Computed values

surface reaction SiH<sub>3</sub>SiH<sub>2</sub>_ads → SiH<sub>3</sub>_ads + SiH<sub>2</sub>_ads on C54 TiSi<sub>2</sub>(111), Si termination by r²SCAN+rVV10//rev-vdW-DF2 (remark: not checked against measurements) -> reaction energy (each species adsorbed separately) -0.23 eV
amorphous In-Ga oxide (In:Ga = 1:2), O atom (bonded to 2 In and 2 Ga; 2.81 Å from the defect) at an O vacancy holding one H (charge -1; as H on metal; the missing O was bonded to 1 In and 3 Ga; nearest metals In at 2.0 Å, Ga at 2.1 Å, Ga at 2.2 Å, Ga at 2.4 Å and Ga at 3.2 Å) by HSE06 on r²SCAN geometries (remark: such values missed their lab check; a learned potential made the glass; metals trap two of the electrons, and in HSE06 such forms are almost never as stable as charge +1) -> quadrupole coupling C_Q of ¹⁷O -2.61 MHz
outward diffusion of O at the Si-terminated tetragonal WSi2(112) surface, the most weakly bound atom of an adsorbed layer of 9.7 O atoms/nm² (8 per cell), with the others left on the surface, from its most stable site up to 2.15 Å deep to that on the surface by RPBE on rescaled rev-vdW-DF2 geometries (remark: not checked against measurements; the layer reconstructs the surface, and other reconstructions may be lower; metastable, as a structure with another adatom moved lies lower) -> overall barrier (without zero-point energy) 0.17 eV
bare W(110), (cyclopentadienyl)tris(dimethylamido)hafnium adsorbed on a full inhibitor layer of butylphosphonic acid (bound by BuPO3H2 → PC4H10O3* + ½ H2; 5.4 per nm²), 1.48 nm² cell, gas at 10 Pa by transition-state theory on r²SCAN+rVV10 (remark: not checked against measurements; with estimated vibrations) -> log10 of the equilibrium fractional coverage by the intact molecule, ignoring reactions (250 °C) -9.5
unpassivated AlN(10-10) surface, etch step CH2F2(g) → CH2 (on 1 N) + 2 F (each on 1 Al) (CH2F2 breaking its C-F bond), simulation box with 0.93 nm² in-plane area by rev-vdW-DF2//r²SCAN+rVV10 (remark: not checked against measurements) -> activation barrier (from the adsorbed state) 0.75 eV, transition-state energy (relative to the separated reactants) -0.08 eV, reverse barrier 5.26 eV
aqueous-phase deprotonation step [Zr(C<sub>3</sub>H<sub>2</sub>O<sub>4</sub>)(OH)<sub>2</sub>(H<sub>2</sub>O)<sub>3</sub>] → [Zr(C<sub>3</sub>H<sub>2</sub>O<sub>4</sub>)(OH)<sub>3</sub>(H<sub>2</sub>O)]⁻ + H<sub>2</sub>O + H⁺, ligand, in any protonation state: malonate by LC-ωPBE-D3(BJ)/SMD//B3LYP-D4 with no outer waters and a literature proton hydration energy (remark: the same calculation in ωB97M-V/SMD missed its lab check; the method's mean absolute error on like measurements is 4.1 log units) -> pKa at 25 °C 2.6
CH3C(O)CHC(O)CH3(a) + O(a) → CH<sub>3</sub>C(O)CC(CH<sub>3</sub>)O(a) + OH(a) on the Ir(211) slab, acac: acetylacetonate by harmonic transition-state theory on optB88-vdW//rev-vdW-DF2 (remark: the same calculation in rev-vdW-DF2 missed its lab check on barriers; a much lower path may exist) -> log10 of the forward rate constant in s⁻¹ (200 °C, per site at unit coverages) -6.3, log10 of the forward rate constant in s⁻¹ (300 °C, per site at unit coverages) -3.0, log10 of the forward rate constant in s⁻¹ (400 °C, per site at unit coverages) -0.6, log10 of the backward rate constant in s⁻¹ (300 °C, per site at unit coverages) -4.0
clean Ge(001)-2x1, reaction SiHCl3(g) → SiHCl2* + Cl* (dissociative adsorption; the two halves go to the two atoms of one dimer) at whichever two nearby dimer atoms give the lowest path (bare Ge and bare Ge), slab model with a 2.56 nm² lateral cell by transition-state theory on r²SCAN+rVV10 (remark: this method missed its lab check on barriers) -> log10 of the rate of crossing the barrier in s⁻¹ (from the gas at 1 Torr, per free site, 300 °C) 0.7, log10 of the rate of crossing the barrier in s⁻¹ (from the gas at 1 Torr, per free site, 400 °C) 0.7, log10 of the rate of crossing the barrier in s⁻¹ (from the gas at 1 Torr, per free site, 500 °C) 0.8, log10 of the rate constant of crossing the barrier in s⁻¹ (from the adsorbed state, 300 °C) 8.4, log10 of the rate constant of crossing the barrier in s⁻¹ (from the adsorbed state, 400 °C) 8.8, log10 of the rate constant of crossing the barrier in s⁻¹ (from the adsorbed state, 500 °C) 9.2
amorphous InGaZnO4 (cooled at 270 K/ps), O atom (bonded to 3 In and 1 Zn; to 3 In and 2 Zn without the defect; 3.16 Å from the defect) at an O vacancy (charge 0; the missing O was bonded to 2 In and 2 Zn; nearest metals In at 1.4 Å, Zn at 2.0 Å, Zn at 2.0 Å, Zn at 3.3 Å and Ga at 3.3 Å) by r2SCAN (remark: such values missed their lab check; a learned potential made the glass; the structure isn't a minimum in HSE06; includes a lasting rearrangement of the glass) -> quadrupole coupling C_Q of ¹⁷O -1.79 MHz, field-gradient asymmetry η 0.84
gas-phase dissociative ionization e⁻ + AlMe2I → AlMeI + CH3⁺ + 2 e⁻ by B2GP-PLYP-D3(BJ)//ωB97X-D3(BJ) (remark: not checked against measurements) -> thermochemical threshold energy at 0 K 13.17 eV
OH-terminated amorphous Al<sub>2</sub>O<sub>3</sub> (7.2 OH nm⁻²), reaction [C6H6N]* + Mo(cht)(CO)3 → [C6H6N]Mo(cht)(CO)2* + CO (Mo(cht)(CO)3 = tricarbonyl(cycloheptatriene)molybdenum) at a full inhibitor layer of aniline (bound by aniline + OH* → C6H6N* + H2O; 4.5 per nm²), less one molecule per cell,, 1.11 nm² of surface per supercell by r²SCAN+rVV10 (remark: not checked against measurements; one patch of a glass that a learned potential made; the slab has a lower form) -> reaction energy (from the separated reactants to the separated products) 1.08 eV
Ru/1H-MoSe<sub>2</sub> free-standing monolayer with a four-Se vacancy cluster made of two adjacent empty columns (one Ru atom) by RPBE on r²SCAN+rVV10 geometries (remark: the same calculation in r2SCAN+rVV10 missed its lab check) -> binding energy (at its deepest site, against the free atom, positive if bound) 5.09 eV, energy relative to the free atom (at the transition state for passing through) -3.94 eV, energy relative to an adatom on the pristine sheet (at its deepest site) -3.18 eV, energy relative to an adatom on the pristine sheet (at the transition state for passing through) -2.04 eV
O vacancy in amorphous In–Ga–Zn–O with a cation ratio In:Ga:Zn of 3:1:1, 168-atom supercell, sample 1, E<sub>F</sub> at the CBM, referenced to ½O<sub>2</sub> by r2SCAN (remark: a learned potential made the glass; not checked against measurements) -> formation energy at the most stable site (charge +2) 1.52 eV, formation energy at the most stable site (charge 0) 2.82 eV
GaN, Li<sub>Ga</sub>, charge 0, spin 1, about Cs symmetry, nucleus: N with 3 Ga at 1.89 to 1.91 Å and 1 Li at 1.91 Å, 3.4 Å from the atom with the most spin, mean of 2 alike by HSE06 -> isotropic ¹⁴N hyperfine coupling a 2.40 MHz, axial ¹⁴N hyperfine coupling b (A∥ = a + 2b) 1.30 MHz, quadrupole coupling eQVzz/h of ¹⁴N -1.80 MHz, field-gradient asymmetry η 0.08, net spin on the atom (in its Voronoi cell) 0.058 electrons, net s spin on the atom (in its PAW sphere) 0.002 electrons
the aqueous cleavage of the Ga-P bond of Ga(OH)2(H2O)-PH2 (a cluster model of GaP) by HCl, 3 further explicit waters, etchant at 1 mol/L, its parts already together, a path on which the metal first binds the new group by PBE0-D3(BJ)/SMD//B3LYP-D4 (remark: this method missed its lab check; the metal has fewer neighbors than in many solids, so may react far more easily than its film; the metal may hold too few waters; ωB97M-V's barriers on metals are below measured ones) -> Gibbs energy barrier at 25 °C (largest rise from the reactants or any minimum reached first) 60.9 kJ/mol, log10 of the Eyring rate per bond in s⁻¹ (25 °C, 1 mol/L of preassociated etchant) 2.1
wet-etch step in which HCl in water breaks the In-As bond of the InAs cluster model In(OH)<sub>2</sub>(H<sub>2</sub>O)-AsH<sub>2</sub>, 1 M pre-complexed etchant, +3 explicit H2O, new metal-ligand bond forms first by r²SCAN-D4/SMD//B3LYP-D4 (remark: this method missed its lab check; includes the metal's uptake of water; the metal may hold too few waters) -> Gibbs energy of the product complex relative to the separated reactants (25 °C) -12.6 kJ/mol
an extra N atom in amorphous Ru50Ta50, mean over cells, without zero-point energy by r2SCAN (remark: not checked against measurements; a learned potential made the glass) -> solution energy at the most stable site (per atom, from N2 gas) -2.02 eV
surface dissociation step CH<sub>2</sub>OH* + * → HCHO* + H* on Al/Ir-terminated IrAl(110) by rev-vdW-DF2 (remark: this method missed its lab check) -> activation barrier from the adsorbed reactant 0.45 eV
0.25 ML O(hcp)/Ru(0001) in the (2×2) phase, reaction MoO2Cl2 → MoO2Cl* + Cl*, 1.01 nm² periodic slab, gas held at 10 Pa by transition-state theory on r²SCAN+rVV10 (remark: this method missed its lab check on sticking probabilities; an upper limit; no saddle was found) -> log10 of the net rate per site in s⁻¹, ignoring competing reactions (150 °C) 4.3, log10 of the net rate per site in s⁻¹, ignoring competing reactions (250 °C) 4.2, log10 of the net rate per site in s⁻¹, ignoring competing reactions (350 °C) 4.2, log10 of the net rate per site in s⁻¹, ignoring competing reactions (450 °C) 4.1
hexagonal NTa (P-62m), bound F–vacancy pair, with the vacancy on the Ta site,, most stable of the nonequivalent Ta vacancy sites by r2SCAN (remark: not checked against measurements) -> log10 of the vacancies per host atom needed to trap half of the F (100 °C) -26.6, log10 of the vacancies per host atom needed to trap half of the F (400 °C) -15.1, log10 of the vacancies per host atom needed to trap half of the F (800 °C) -9.8
the gas-phase dissociation HfF4(thf)⁺ (in loosely held pieces) → HfF4 + THF⁺, thf: tetrahydrofuran by ωB97M-V//ωB97X-D3(BJ) (remark: not checked against measurements) -> dissociation energy at 0 K 0.26 eV
O diffusion in the Rh bulk by RPBE (remark: the same calculation in r2SCAN missed its lab check) -> energy of the substitutional O above the most stable state of O there 0.17 eV, energy of the interstitial O above the most stable state of O there 0.00 eV
hexagonal Al<sub>3</sub>Hf<sub>4</sub> (P6/mmm), r2SCAN-relaxed structure by r²SCAN + Boltzmann transport with a constant mean free path (remark: this method missed its lab check; the mean Hall coefficient's sign depends on the scattering that is assumed; the bands' parts of the mean Hall coefficient nearly cancel, so unequal scattering could change even its sign; so anisotropic that a polycrystal's value can lie far from the mean) -> ordinary weak-field Hall coefficient at 295 K (negative if electron-like) (field along a) 3.59 ×10⁻¹⁰ m³/C, ordinary weak-field Hall coefficient at 295 K (negative if electron-like) (field along c) -6.36 ×10⁻¹⁰ m³/C, ordinary weak-field Hall coefficient at 295 K (negative if electron-like) (averaged over directions) 0.274 ×10⁻¹⁰ m³/C
perovskite SrTiO3, (110) film at +0.5% biaxial strain, space group Cc by PBEsol (remark: not checked against measurements) -> lowest zone-center optical phonon (20-atom cell, no LO-TO splitting) 31 cm-1, highest zone-center optical phonon (20-atom cell, no LO-TO splitting) 816 cm-1
dissociation of adsorbed IrH(PF<sub>3</sub>)<sub>4</sub> into adsorbed Ir(PF<sub>3</sub>)<sub>4</sub> and an adsorbed H atom on Si-terminated IrSi(011) (axes b < a < c) by harmonic transition-state theory on optB88-vdW//rev-vdW-DF2 (remark: the same calculation in rev-vdW-DF2 missed its lab check on barriers; the barrier may be too low, as DFT didn't follow the whole path) -> log10 of the forward rate constant in s⁻¹ (200 °C) 9.9, log10 of the forward rate constant in s⁻¹ (300 °C) 10.4, log10 of the forward rate constant in s⁻¹ (400 °C) 10.8, log10 of the backward rate constant in s⁻¹ (300 °C, per site at unit coverages) 7.9, log10 of the reaction probability per collision from the gas (300 °C) 0.0
the reaction CH2NH2* → CHNH2* + H* on Mo(110) by rev-vdW-DF2 (remark: not checked against measurements) -> reaction energy (each species adsorbed separately) -0.35 eV
3C-SiC (F-43m), Rh on Si's site by HSE06 (remark: a lower state may be missing) -> emission width at 300 K (hole capture at charge 0) 0.38 eV
the reaction N2* → 2 N* on Si-terminated CoSi2(111) precovered with 16.1 Si per nm², 1.12 nm² cell by harmonic transition-state theory on optB88-vdW//rev-vdW-DF2 (remark: the same calculation in rev-vdW-DF2 missed its lab check on clean surfaces' barriers; the surface itself rearranges) -> log10 of the forward rate constant in s⁻¹ (200 °C) -6.9, log10 of the forward rate constant in s⁻¹ (300 °C) -4.2, log10 of the forward rate constant in s⁻¹ (400 °C) -2.2, log10 of the reaction probability per collision from the gas (300 °C) -16.4
the gas-phase dissociative ionization e⁻ + NiS → Ni⁺ + S + 2 e⁻ by CCSD(T)//ωB97X-D3(BJ) (remark: not checked against measurements; a large triples correction) -> thermochemical threshold energy at 0 K 11.06 eV
the reaction Si3H8* → SiH3SiH2SiH2* + H* on Co/Si-terminated CoSi(100) by r²SCAN+rVV10//rev-vdW-DF2 (remark: the same calculation in rev-vdW-DF2 missed its lab check; it probably has a faster way to split; no saddle was found on the path; the slab's lower magnetic state isn't used) -> energy of the proposed path's top relative to the gas-phase reactant -3.67 eV
single Pd atom on Se-deficient freestanding monolayer 1H-WSe<sub>2</sub>, two neighbouring Se atoms removed from the top surface by r²SCAN+rVV10 (remark: not checked against measurements) -> barrier to pass through the sheet from where it lands (from above) 4.48 eV, barrier to pass through the sheet from where it lands (from below) 2.17 eV
α-AlF3 (R-3c), Mo on Al's site by DD-RSH-CAM (remark: less sure for a partly filled d or f shell; the carriers may be the host's own; a charge may not be stable; the host's gap may be too wide) -> transition level above valence band (+3/+2) 2.44 eV, transition level below conduction band (+3/+2) 13.08 eV